DFT results

[TASK on r2SCAN geometries] GaAlAs2 (P-4m2) at a substitutional Zn doping level of 1.4×10²¹/cm³ (12.5% of Ga positions), chemically ordered alloy, periodic neutral impurities, r2SCAN lattice of the undoped host, spin-orbit coupling neglected (remark: the same calculation in HSE06 missed its lab check): calculated doping-induced band gap change between the host-like band edges = 0.038 eV
[HSE06 on r2SCAN geometries] α-Ga2O3:Cl (R-3c) with Cl_O on 2.08% of O sites, 1.3×10²¹ cm⁻³, periodic neutral impurities, r2SCAN lattice of the undoped host, spin-orbit coupling neglected (remark: this method missed its lab check): calculated doping-induced band gap change between the host-like band edges = -0.093 eV
[HSE06 on r2SCAN geometries] Tl-doped InGaZnO4 (R3m, 11.1% of Zn sites substituted, 1.4×10²¹ cm⁻³), gallium and zinc occupying different crystal layers, neutral dopant superlattice, r2SCAN cell parameters of the undoped host, SOC excluded (remark: this method missed its lab check): calculated doping-induced band gap change between the host-like band edges = -0.349 eV
[LAK on r2SCAN geometries] GaAs (F-43m) with Zr on 1.56% of the Ga sites (3.4×10²⁰ cm⁻³), periodic array of neutral dopants, at the undoped r2SCAN lattice, no spin-orbit coupling (remark: the same calculation in HSE06 missed its lab check): calculated doping-induced band gap change between the host-like band edges = 0.064 eV